Calculated properties

1. ordered Hf0.25Zr0.25Ti0.5S2 (Pm): DFT-PBE calculated smallest direct gap 0.630 eV